Q: What does HSE give for HfSnO4 in P2_12_12?
A: The κ_L along the highest-κ_L direction (BTE, HSE06, 300 K) is 16.02 W m-1 K-1.

Q: What does HSE give for gallium(III) nitride (temperature: 300, grain: 20)?
A: The κ_L along the highest-κ_L direction (BTE, HSE06, 300 K) is 236.66 W m-1 K-1, the orientation-averaged phonon thermal conductivity at room temperature excluding phonon-isotope scattering (BTE with the HSE06 hybrid functional) is 319.17 W m-1 K-1, the proportion of heat-carrying phonon scattering due to 4-phonon interactions at room temperature (Peierls-Boltzmann equation, HSE06 hybrid functional) is 5.6 %, the HSE06 BTE mean free path Λ_50 at 50% thermal conductivity accumulation at room temperature is 352.3 nm, the lattice thermal conductivity along the a axis at room temperature from the Boltzmann transport equation with HSE06 is 236.66 W m-1 K-1 and the κ_lat along the b axis at room temperature from the phonon Boltzmann equation in HSE06 is 236.66 W m-1 K-1.
In experiments on it, the thermal conductivity is 2 W/(cm K), or 200 W/(m K) (single crystal, 1e+18 carriers per cm³, in the basal plane, 298 K, n-type, laser flash).

Q: What does HSE give for CsRbGa2TaO5(AsO4) in Pm?
A: The κ_L along the highest-κ_L direction (BTE, HSE06, 300 K) is 0.98 W m-1 K-1.

Q: What does HSE give for ordered BeTe0.5Se0.5 in I-42d (temperature: 300)?
A: The κ_L along the highest-κ_L direction (BTE, HSE06, 300 K) is 47.53 W m-1 K-1, the orientation-averaged phonon thermal conductivity at room temperature excluding phonon-isotope scattering (BTE with the HSE06 hybrid functional) is 75.84 W m-1 K-1, the proportion of heat-carrying phonon scattering due to 4-phonon interactions at room temperature (Peierls-Boltzmann equation, HSE06 hybrid functional) is 6.0 %, the HSE06 BTE mean free path Λ_50 at 50% thermal conductivity accumulation at room temperature is 181.1 nm, the lattice thermal conductivity along the a axis at room temperature from the Boltzmann transport equation with HSE06 is 46.04 W m-1 K-1 and the κ_lat along the b axis at room temperature from the phonon Boltzmann equation in HSE06 is 46.04 W m-1 K-1.

Task: estimate the HSE result for ordered ZnSe0.25S0.75 in P-43m (temperature: 300).
Answer: κ_L along the highest-κ_L direction (BTE, HSE06, 300 K) 20.21 W m-1 K-1, orientation-averaged phonon thermal conductivity at room temperature excluding phonon-isotope scattering (BTE with the HSE06 hybrid functional) 21.37 W m-1 K-1, proportion of heat-carrying phonon scattering due to 4-phonon interactions at room temperature (Peierls-Boltzmann equation, HSE06 hybrid functional) 13.1 %, HSE06 BTE mean free path Λ_50 at 50% thermal conductivity accumulation at room temperature 248.1 nm, lattice thermal conductivity along the a axis at room temperature from the Boltzmann transport equation with HSE06 20.21 W m-1 K-1 and κ_lat along the b axis at room temperature from the phonon Boltzmann equation in HSE06 20.21 W m-1 K-1

Task: estimate the HSE result for Al6Ge5 in R-3c.
Answer: κ_L along the highest-κ_L direction (BTE, HSE06, 300 K) 7.03 W m-1 K-1

Q: What does HSE give for W2Be2C3 in P6_3/mmc (temperature: 300) (remark: without scattering by electrons; metallic, and in good metals electrons carry most of the heat; the lattice part leaves out scattering by electrons, so may be too high)?
A: The κ_L along the highest-κ_L direction (BTE, HSE06, 300 K) is 137.81 W m-1 K-1, the orientation-averaged phonon thermal conductivity at room temperature excluding phonon-isotope scattering (BTE with the HSE06 hybrid functional) is 118.27 W m-1 K-1, the lattice thermal conductivity along the a axis at room temperature from the Boltzmann transport equation with HSE06 is 137.81 W m-1 K-1, the κ_lat along the b axis at room temperature from the phonon Boltzmann equation in HSE06 is 137.81 W m-1 K-1 and the component of the lattice thermal conductivity tensor along c at room temperature (DFT-HSE06, BTE) is 41.33 W m-1 K-1.

Task: estimate the HSE result for Al2(CN2)3 in R-3c (temperature: 300).
Answer: κ_L along the highest-κ_L direction (BTE, HSE06, 300 K) 17.12 W m-1 K-1, orientation-averaged phonon thermal conductivity at room temperature excluding phonon-isotope scattering (BTE with the HSE06 hybrid functional) 13.56 W m-1 K-1, proportion of heat-carrying phonon scattering due to 4-phonon interactions at room temperature (Peierls-Boltzmann equation, HSE06 hybrid functional) 13.9 %, HSE06 BTE mean free path Λ_50 at 50% thermal conductivity accumulation at room temperature 28.3 nm, lattice thermal conductivity along the a axis at room temperature from the Boltzmann transport equation with HSE06 11.76 W m-1 K-1 and κ_lat along the b axis at room temperature from the phonon Boltzmann equation in HSE06 11.76 W m-1 K-1

Task: estimate the HSE result for tungstic oxide in P-3c1 (temperature: 300).
Answer: κ_L along the highest-κ_L direction (BTE, HSE06, 300 K) 8.57 W m-1 K-1, orientation-averaged phonon thermal conductivity at room temperature excluding phonon-isotope scattering (BTE with the HSE06 hybrid functional) 5.52 W m-1 K-1, proportion of heat-carrying phonon scattering due to 4-phonon interactions at room temperature (Peierls-Boltzmann equation, HSE06 hybrid functional) 5.2 %, HSE06 BTE mean free path Λ_50 at 50% thermal conductivity accumulation at room temperature 25.6 nm, lattice thermal conductivity along the a axis at room temperature from the Boltzmann transport equation with HSE06 3.81 W m-1 K-1 and κ_lat along the b axis at room temperature from the phonon Boltzmann equation in HSE06 3.81 W m-1 K-1

Task: estimate the HSE result for PdCr2F8 in P-1 (temperature: 300) (remark: without scattering by spins).
Answer: κ_L along the highest-κ_L direction (BTE, HSE06, 300 K) 7.33 W m-1 K-1, orientation-averaged phonon thermal conductivity at room temperature excluding phonon-isotope scattering (BTE with the HSE06 hybrid functional) 5.91 W m-1 K-1, lattice thermal conductivity along the a axis at room temperature from the Boltzmann transport equation with HSE06 5.80 W m-1 K-1, κ_lat along the b axis at room temperature from the phonon Boltzmann equation in HSE06 6.86 W m-1 K-1 and component of the lattice thermal conductivity tensor along c at room temperature (DFT-HSE06, BTE) 3.96 W m-1 K-1

Q: What does HSE give for LiGeAsO5 in P-1 (temperature: 300)?
A: The κ_L along the highest-κ_L direction (BTE, HSE06, 300 K) is 23.59 W m-1 K-1, the orientation-averaged phonon thermal conductivity at room temperature excluding phonon-isotope scattering (BTE with the HSE06 hybrid functional) is 17.08 W m-1 K-1, the proportion of heat-carrying phonon scattering due to 4-phonon interactions at room temperature (Peierls-Boltzmann equation, HSE06 hybrid functional) is 4.5 %, the HSE06 BTE mean free path Λ_50 at 50% thermal conductivity accumulation at room temperature is 76.8 nm, the lattice thermal conductivity along the a axis at room temperature from the Boltzmann transport equation with HSE06 is 23.54 W m-1 K-1 and the κ_lat along the b axis at room temperature from the phonon Boltzmann equation in HSE06 is 23.55 W m-1 K-1.

Q: What does HSE give for ordered Sn0.5Ge0.5O2 in Cmmm (temperature: 300, grain: 20)?
A: The κ_L along the highest-κ_L direction (BTE, HSE06, 300 K) is 40.15 W m-1 K-1, the orientation-averaged phonon thermal conductivity at room temperature excluding phonon-isotope scattering (BTE with the HSE06 hybrid functional) is 34.70 W m-1 K-1, the proportion of heat-carrying phonon scattering due to 4-phonon interactions at room temperature (Peierls-Boltzmann equation, HSE06 hybrid functional) is 3.3 %, the HSE06 BTE mean free path Λ_50 at 50% thermal conductivity accumulation at room temperature is 69.0 nm, the lattice thermal conductivity along the a axis at room temperature from the Boltzmann transport equation with HSE06 is 25.83 W m-1 K-1 and the κ_lat along the b axis at room temperature from the phonon Boltzmann equation in HSE06 is 34.17 W m-1 K-1.

Task: estimate the HSE result for TiV2O7 in P21/c (temperature: 300).
Answer: κ_L along the highest-κ_L direction (BTE, HSE06, 300 K) 2.49 W m-1 K-1, orientation-averaged phonon thermal conductivity at room temperature excluding phonon-isotope scattering (BTE with the HSE06 hybrid functional) 1.86 W m-1 K-1, proportion of heat-carrying phonon scattering due to 4-phonon interactions at room temperature (Peierls-Boltzmann equation, HSE06 hybrid functional) 25.8 %, HSE06 BTE mean free path Λ_50 at 50% thermal conductivity accumulation at room temperature 7.1 nm, lattice thermal conductivity along the a axis at room temperature from the Boltzmann transport equation with HSE06 1.82 W m-1 K-1 and κ_lat along the b axis at room temperature from the phonon Boltzmann equation in HSE06 1.66 W m-1 K-1

Task: estimate the HSE result for delafossite copper scandium oxide in R-3m (temperature: 300).
Answer: κ_L along the highest-κ_L direction (BTE, HSE06, 300 K) 45.74 W m-1 K-1, orientation-averaged phonon thermal conductivity at room temperature excluding phonon-isotope scattering (BTE with the HSE06 hybrid functional) 32.52 W m-1 K-1, proportion of heat-carrying phonon scattering due to 4-phonon interactions at room temperature (Peierls-Boltzmann equation, HSE06 hybrid functional) 11.3 %, HSE06 BTE mean free path Λ_50 at 50% thermal conductivity accumulation at room temperature 112.3 nm, lattice thermal conductivity along the a axis at room temperature from the Boltzmann transport equation with HSE06 24.70 W m-1 K-1 and κ_lat along the b axis at room temperature from the phonon Boltzmann equation in HSE06 24.70 W m-1 K-1

Q: What does HSE give for Be3WN4 in P-43m (temperature: 300, grain: 20)?
A: The κ_L along the highest-κ_L direction (BTE, HSE06, 300 K) is 57.46 W m-1 K-1, the orientation-averaged phonon thermal conductivity at room temperature excluding phonon-isotope scattering (BTE with the HSE06 hybrid functional) is 58.98 W m-1 K-1, the proportion of heat-carrying phonon scattering due to 4-phonon interactions at room temperature (Peierls-Boltzmann equation, HSE06 hybrid functional) is 3.0 %, the HSE06 BTE mean free path Λ_50 at 50% thermal conductivity accumulation at room temperature is 160.6 nm, the lattice thermal conductivity along the a axis at room temperature from the Boltzmann transport equation with HSE06 is 57.46 W m-1 K-1 and the κ_lat along the b axis at room temperature from the phonon Boltzmann equation in HSE06 is 57.46 W m-1 K-1.

Q: What does HSE give for PdGe2O6 in P4_2/mnm (temperature: 300)?
A: The κ_L along the highest-κ_L direction (BTE, HSE06, 300 K) is 54.68 W m-1 K-1, the orientation-averaged phonon thermal conductivity at room temperature excluding phonon-isotope scattering (BTE with the HSE06 hybrid functional) is 45.27 W m-1 K-1, the proportion of heat-carrying phonon scattering due to 4-phonon interactions at room temperature (Peierls-Boltzmann equation, HSE06 hybrid functional) is 3.5 %, the HSE06 BTE mean free path Λ_50 at 50% thermal conductivity accumulation at room temperature is 82.1 nm, the lattice thermal conductivity along the a axis at room temperature from the Boltzmann transport equation with HSE06 is 36.00 W m-1 K-1 and the κ_lat along the b axis at room temperature from the phonon Boltzmann equation in HSE06 is 36.00 W m-1 K-1.